First-principles data

At the detailed balance with unit sticking on rev-vdW-DF2 level, IrF₅ on Ir(211) (remark: this method missed its lab check on binding energies) shows a lg(k_des/s⁻¹) at T = 200 °C of -27.8, a lg(k_des/s⁻¹) at T = 300 °C of -19.7 and a lg(k_des/s⁻¹) at T = 400 °C of -14.0.
According to DFT (r2SCAN), an O atom (bonded to 2 In and 2 Zn; 3.40 Å from the defect) at interstitial H (charge -1; as a hydroxyl; nearest metals Zn at 2.3 Å, Ga at 2.5 Å, In at 2.5 Å, Zn at 2.7 Å and Ga at 2.8 Å) in amorphous In-Ga-Zn oxide (In:Ga:Zn = 4:1:1) (remark: not checked against measurements; a learned potential made the glass; it may ionize in a larger cell; metals trap two of the electrons, and in HSE06 such forms are almost never as stable as charge +1; without the cell's charged background, about 0.2 eV higher per unit of positive charge; with the core hole its sign may differ) has an initial-state ΔBE(O 1s) vs. the O mean in the defect-free film of -0.24 eV and an initial-state O 1s core-level binding energy shift relative to the same atom in the defect-free structure of -0.28 eV.
According to HSE06 on r2SCAN geometries, an O atom (bonded to 1 In, 1 Ga and 2 Zn; 3.30 Å from the defect) at an O vacancy holding one H (charge -1; as H on metal; the missing O was bonded to 2 In, 1 Ga and 1 Zn; nearest metals In at 1.8 Å, In at 1.9 Å, In at 2.7 Å, In at 3.3 Å and Ga at 3.6 Å) in amorphous 5:1:3 indium-gallium-zinc oxide (remark: such values missed their lab check; a learned potential made the glass; it may ionize in a larger cell; metals trap two of the electrons, and in HSE06 such forms are almost never as stable as charge +1) has a ¹⁷O NMR quadrupolar coupling parameter C_Q of 2.40 MHz.
According to DFT (r2SCAN), interstitial oxygen in amorphous indium gallium zinc oxide (In:Ga:Zn = 3:1:2) (at a site where it rests at charge 0 as a peroxide ion, with O bonded to In at 2.12 Å, In at 2.20 Å, and O bonded to Zn at 2.03 Å, In at 2.19 Å, In at 2.27 Å) (remark: a learned potential made the glass; not checked against measurements, and a related check on crystals missed; one site in one model) has a transition level (0/−2) above Ev of 0.49 eV.
At the optB88-vdW level, AsH₃ on unpassivated C54-TiSi₂(001) (coverage 0.64 per nm², intact) (remark: the thin slab distorts; the surface is metastable, as it has a lower form; at best metastable, as a reacted form is lower in r2SCAN+rVV10) shows a shortest interfacial As-Ti bond, adsorbate As to substrate Ti of 2.70 Å.
At the DFT (r2SCAN) level, the Ga self-interstitial neighboring Al at the Ga position in monoclinic gallium oxide (charge +3, on the Ga site with 4 O at 1.84 to 1.87 Å) (remark: such values missed their lab check, which had only other elements) shows a defect-induced change in the 2p binding energy of one gallium atom 1.5 Å from the center of the defect (initial-state model, relative to the perfect crystal) of 1.91 eV, a defect-induced change in the 2p binding energy of one gallium atom 3.0 Å from the center of the defect (initial-state model, relative to the perfect crystal) of 0.77 eV, a defect-induced change in the 2p binding energy of one gallium atom 3.5 Å from the center of the defect (initial-state model, relative to the perfect crystal) of 1.98 eV, a mean initial-state Ga 2p binding energy shift of 2 atoms at 3.6 Å from the defect centre, relative to the pristine crystal of 0.81 eV and a defect-induced change in the 2p binding energy of one gallium atom 3.9 Å from the center of the defect (initial-state model, relative to the perfect crystal) of 1.56 eV.
At the DFT (PBEsol) level, O at the Σ3 (112)[1-10] symmetric tilt grain boundary in fcc Rh (one solute atom per 0.71 nm²) (remark: only its sign in r2SCAN was checked against measurements) shows a Rice-Wang strengthening energy per solute atom (positive = strengthening, negative = embrittling), solute left at its as-cleaved site of -2.27 eV.
According to r2SCAN+rVV10, one triplet O2 molecule in methylated silica glass (SiCOH) with equal numbers of methyl groups and Si atoms (simulation cell Si₂₂C₂₂O₃₃H₆₆) (at one cell's bottleneck, centred 1.19 Å from the nearest atom of the undisturbed glass, closest contact O to H 2.53 Å, at the transition state) (remark: the glass is a bond-switching model; the search can miss sites where the gas takes an electron or reacts; what the saddle joins is unconfirmed; one of the path's saddles is unconfirmed, so the barrier may be too low; the top is approximate, as no saddle converged) has a net charge of the molecule from Bader analysis of -0.02 e, a molecular spin population as a fraction of that of the isolated molecule of 0.99, a molecular bond length of 1.225 Å, a maximum displacement d_max of any glass atom of 2.28 Å and a glass strain energy of 0.29 eV.